First-principles data

compound & symmetry & case & method & κph ∥ c (300 K, BTE, r2SCAN) [W/m·K] \\
\hline
MgS2Zn & No. 33 & temperature: 300 & r²SCAN+rVV10 & 13.60 \\
pyrochlore Er2O7Pt2 & - & temperature: 300 & DFT-r2SCAN & 17.08 \\
La3BiO6 & Cmcm & temperature: 300 & DFT-r2SCAN & 5.73 \\
Al2InP3 & No. 36 & temperature: 300 & DFT-r2SCAN & 27.95 \\
CuZnBeInSe4 & I-4 & temperature: 300, grain: 20 & r²SCAN+rVV10 & 7.45 \\
Mg4SSe2Te & No. 31 & temperature: 300 & DFT-r2SCAN & 8.63 \\
CdI2-type YbI2 & P-3m1 & temperature: 300 & r²SCAN+rVV10 & 0.60 \\
GeNa2O4Zn & No. 10 & temperature: 300, grain: 20 & DFT-r2SCAN & 4.93 \\
CuS3TiTl & No. 36 & temperature: 300 & r²SCAN+rVV10 & 0.89 \\
Mg3S4Zn & No. 31 & temperature: 300, grain: 20 & DFT-r2SCAN & 14.45 \\
scheelite-type Mo2NaO8Sm & No. 82 & temperature: 300 & DFT-r2SCAN & 2.65 \\
MgHgZn2S4 & I-4 & temperature: 300, grain: 20 & DFT-r2SCAN & 3.10 \\
As3SbSe6 & No. 2 & temperature: 300 & r²SCAN+rVV10 & 2.64 \\
ZnSe2 & P-421m & temperature: 300 & r²SCAN+rVV10 & 1.53 \\
Cd3MgSe4 & No. 121 & temperature: 300 & r²SCAN+rVV10 & 4.28 \\
Cd2GeP4Si & No. 82 & temperature: 300 & DFT-r2SCAN & 12.20 \\